DFT results

diamond (C), at 4 gigapascals by PBE => ⟨ε∞⟩ 5.843, n_avg (long-wavelength limit, mean over directions) 2.417, birefringence Δn (ne − no) 0.000; vs measured: C (diamond, Fd-3m) at ambient pressure: electronic permittivity 5.66, refractive index 2.42 (visible light); C (graphite, P63/mmc) at ambient pressure: size of the birefringence 0.5 (single crystal)